First-principles data

When the (11-1) surface of Cs2Te2S (Cc) is calculated with r²SCAN+rVV10, the surface energy is 0.3 J/m2.

When the (11-21) facet of V₂Be₃Zn (P6₃/mmc) is calculated with GGA-PBEsol, the surface energy is 3.0 J/m2.

We ran r2SCAN meta-GGA on the (01-13) facet of Al₃Ti₄N₇ (P3m1) and found that its surface energy is 1.7 J/m2.

When the (0001) facet of YCu₃S₃ (R-3) is calculated with r2SCAN meta-GGA, the surface energy is 0.4 J/m2.

We ran GGA-PBEsol on the (110) surface of ScTiRu2 (P4/mmm) and found that its surface energy is 2.4 J/m2.

When the (112) facet of Mg₃GeSe₄ (P4/nmm) is calculated with r²SCAN+rVV10, the surface energy is 0.5 J/m2.

We ran GGA-PBEsol on the (110) facet of Cs₇Ag₄ (C2/m) and found that its surface energy is 0.1 J/m2.

We ran r²SCAN+rVV10 on the (10-14) facet of MgNiO₃ (R-3) (without spin polarization) (remark: may be polar) and found that its surface energy is 2.0 J/m2.

When the (10-10) facet of Ba₃P (P6₃/mcm) is calculated with r²SCAN+rVV10, the surface energy is 0.2 J/m2.

We ran r²SCAN+rVV10 on the (011) facet of Tl₂PdAs₄Se₆S₂ (P-1) and found that its surface energy is 0.2 J/m2.

We ran r2SCAN meta-GGA on the (103) facet of Li₂AgIn₂AlTe₆ (I-42d) and found that its surface energy is 0.3 J/m2.

When the (11-23) surface of Ca3Mg6SnGeSi3 (P63) is calculated with r2SCAN meta-GGA (remark: may be polar), the surface energy is 0.9 J/m2.